- Li3 P11 [Cm, no. 8]: diffusion Monte Carlo on cohesion (with LDA's fixed nodes) E_coh (DMC) 3.30 eV per atom
- orthorhombic BeSiN₂: diffusion Monte Carlo on cohesion (with LDA's fixed nodes) E_coh (DMC) 5.87 eV per atom
- Na3As-type Li₃P: diffusion Monte Carlo on cohesion (with LDA's fixed nodes) E_coh (DMC) 2.86 eV per atom
- Be3 O4 Sr1 [P6̄2c, no. 190]: diffusion Monte Carlo on cohesion (with LDA's fixed nodes) E_coh (DMC) 5.93 eV per atom
- monoclinic K₂TeBr₆: diffusion Monte Carlo on cohesion (with LDA's fixed nodes) E_coh (DMC) 2.53 eV per atom
- tetragonal Rb₂KScF₆: diffusion Monte Carlo on cohesion (with LDA's fixed nodes) E_coh (DMC) 4.79 eV per atom
- zinc-blende AlP [F4̄3m, no. 216]: diffusion Monte Carlo on cohesion (with LDA's fixed nodes) E_coh (DMC) 4.20 eV per atom [lab value: cohesive energy 4.26 eV per atom (bulk 3D crystal)]
- C1 N2 O2 Y2 [P6₃/mmc, no. 194]: diffusion Monte Carlo on cohesion (with LDA's fixed nodes) E_coh (DMC) 6.88 eV per atom
- Br2 C3 Ca3 [Cmcm, no. 63]: diffusion Monte Carlo on cohesion (with LDA's fixed nodes) E_coh (DMC) 4.96 eV per atom
- CaF2 [Fm-3m]: diffusion Monte Carlo on cohesion (with LDA's fixed nodes) E_coh (DMC) 5.42 eV per atom [lab value: cohesive energy 370 kcal/mol, or 5.35 eV per atom (total bonding energy per mole of formula units)]
- orthorhombic CsCaI₃ [Pnma, no. 62]: diffusion Monte Carlo on cohesion (with LDA's fixed nodes) E_coh (DMC) 3.24 eV per atom
- Ca1 O6 Si1 Te1 [P312, no. 149]: diffusion Monte Carlo on cohesion (with LDA's fixed nodes) E_coh (DMC) 5.02 eV per atom
- B2 C2 Ca1 [I4/mcm, no. 140]: diffusion Monte Carlo on cohesion (with LDA's fixed nodes) E_coh (DMC) 6.231 eV per atom
- ordered AlAs₀.₅P₀.₅ [P4̄m2, no. 115]: diffusion Monte Carlo on cohesion (with LDA's fixed nodes) E_coh (DMC) 4.01 eV per atom
- γ-BaAlF5 [P21]: diffusion Monte Carlo on cohesion (with LDA's fixed nodes) E_coh (DMC) 5.55 eV per atom
- anti-Ruddlesden–Popper Ba₄As₂O: diffusion Monte Carlo on cohesion (with LDA's fixed nodes) E_coh (DMC) 4.02 eV per atom
- B1 Ba1 Na1 O3 [C2/m, no. 12]: diffusion Monte Carlo on cohesion (with LDA's fixed nodes) E_coh (DMC) 5.659 eV per atom
- Br2 Ca3 Si1 [C2/m, no. 12]: diffusion Monte Carlo on cohesion (with LDA's fixed nodes) E_coh (DMC) 3.51 eV per atom
- O2 Sc2 Se1 [P6₃/mmc, no. 194]: diffusion Monte Carlo on cohesion (with LDA's fixed nodes) E_coh (DMC) 6.34 eV per atom
- As2 Ba1 Mg1 Sr1 [Cmc2₁, no. 36]: diffusion Monte Carlo on cohesion (with LDA's fixed nodes) E_coh (DMC) 3.45 eV per atom
- Cl1 Na1 [P6₃/mmc, no. 194]: diffusion Monte Carlo on cohesion (with LDA's fixed nodes) E_coh (DMC) 3.30 eV per atom [lab value: Cl1 Na1 (Fm-3m): cohesive energy 3.32 eV per atom]
- paraelectric BaAl₂O₄: diffusion Monte Carlo on cohesion (with LDA's fixed nodes) E_coh (DMC) 6.24 eV per atom
- B1 Ba3 O3 P1 [P6₃/mmc, no. 194]: diffusion Monte Carlo on cohesion (with LDA's fixed nodes) E_coh (DMC) 5.40 eV per atom
- melilite-type Ca₂BeSi₂O₇: diffusion Monte Carlo on cohesion (with LDA's fixed nodes) E_coh (DMC) 6.31 eV per atom